AlN(0001), with OH on three in four of the top Al atoms and H2O on the rest, after adsorbing 1.0 HCl per nm² (1.00 nm² cell) was studied in r2SCAN+rVV10 (remark: a rebuilt layer, which a real surface needn't reach; from a provisional projection; the polar slab has an unscreened field; the starting surface has a lower form), where its mean ICOHP of the intact N–Al back bonds before modification, for surface N bonded to 1 H of the added atoms equals -5.66 eV and its post-modification mean ICOHP of surviving back bonds to Al at surface N bonded to 1 added H equals -5.46 eV.